DFT results

- Ba3ZnRu2O9 (P63/mmc): r²SCAN shear modulus 53 GPa, E 138 GPa
- TaAl8Sc7F48 (P-1, No. 2): r²SCAN shear modulus 29 GPa, E 62 GPa
- Ru19Er5P12 (P-62m, No. 189): r²SCAN shear modulus 94 GPa, E 247 GPa
- FeMg3Sc4 (P4/mmm, No. 123): r²SCAN shear modulus 25 GPa, E 65 GPa
- L12 Al3Y (Pm-3m, No. 221): r²SCAN shear modulus 71 GPa, E 166 GPa
- Ti4GeSi7 (P-1, No. 2): r²SCAN shear modulus 111 GPa, E 259 GPa
- tau-Co20Ti3B6: PBEsol shear modulus 124 GPa, E 323 GPa
- TlKSbF5 (Cmcm, No. 63): r²SCAN shear modulus 11 GPa, E 27 GPa
- MgNi7Sn8B16O48 (R-3, No. 148): r²SCAN+U shear modulus 92 GPa, E 235 GPa
- Sc3As2Se (P-3m1): r²SCAN+rVV10 shear modulus 63 GPa, E 153 GPa
- Pt4Sr2SiAs2 (I-4m2, No. 119): r²SCAN shear modulus 24 GPa, E 66 GPa
- WMn2B4 (Immm): r²SCAN shear modulus 210 GPa, E 503 GPa
- Zr3PbC (Cmcm): r²SCAN+rVV10 shear modulus 73 GPa, E 183 GPa
- SnPd3Sr3 (Cmcm, No. 63): r²SCAN+rVV10 shear modulus 20 GPa, E 53 GPa
- n = 2 Ruddlesden–Popper Ti2Sr3O7: r²SCAN+rVV10 shear modulus 95 GPa, E 238 GPa
- Hg2Ag5Mg (Pbam, No. 55): r²SCAN shear modulus 24 GPa, E 66 GPa